{"formula": "Fe6ZrGe4 (iron zirconium germanide)", "sg": "R-3m", "xc": "DFT (LDA)", "remark": "not the ground state", "net magnetization [Bohr magnetons per atom]": 1.3}
{"formula": "KRh2P2 (potassium rhodium phosphide)", "sg": "I4/mmm", "xc": "r2SCAN+SOC", "mean density of states in a window of roughly ±0.2 eV centred on EF [states/eV per atom]": 0.295}
{"formula": "MgHgZn2S4 (magnesium mercury zinc sulfide)", "sg": "R3m", "xc": "HSEsol", "electron effective mass [m0]": 0.18}
{"formula": "Mg2Co3Ga intermetallic", "case": "(10-10) surface slab, about 8 Å thick (on the ordered crystal's own axes), with Ru for the outermost Co", "xc": "hybrid DFT (HSE06)", "remark": "doubtful", "work function Φ [eV]": 3.8}
{"formula": "Mg2Rh6C (magnesium rhodium carbide)", "sg": "Fm-3m", "xc": "DFT (LDA)", "mean density of states in a window of roughly ±0.4 eV centred on EF [states/eV per atom]": 0.771}
{"formula": "CdNa2SiSe4", "sg": "I-42m", "xc": "HISS", "electron effective mass [m0]": 0.22}
{"formula": "NbRuNiAl intermetallic", "sg": "I-4m2", "case": "neutral Ru-on-Nb antisite (RuNb), 32-atom cell", "xc": "hybrid DFT (HSE06)", "mean density of states in a window of roughly ±0.4 eV centred on EF [states/eV per atom]": 0.296}
{"formula": "La2YSc intermetallic", "sg": "Cm", "case": "neutral Sc-site vacancy (VSc), 36-atom cell", "xc": "DFT-PBEsol", "mean density of states in a window of roughly ±0.4 eV centred on EF [states/eV per atom]": 1.518}
{"formula": "Ca2Ir4ZnGa3 intermetallic", "sg": "P-4m2", "case": "neutral Ir-site vacancy (VIr) (site 2 of 3), 40-atom cell", "xc": "r2SCAN+D3(BJ)", "mean density of states in a window of roughly ±0.4 eV centred on EF [states/eV per atom]": 0.374}
{"formula": "NbMo", "sg": "Fd-3m", "case": "(311) surface, 7.7 Å film", "xc": "DFT-PBEsol", "surface energy [J m-2]": 3.2}
{"formula": "Cs4AgI3 (cesium silver iodide)", "sg": "Cmmm", "case": "Te substituting for I (TeI) (site 2 of 2), 1 in 12", "xc": "DFT (r2SCAN)", "remark": "doubtful", "maximum local spin moment [μ_B]": 0.549}
{"formula": "Hf2PdCu intermetallic", "sg": "P4/mmm", "case": "(110)-oriented surface, 9.2 Å film", "xc": "PBEsol+DMFT", "theoretical band gap [eV]": 0.0}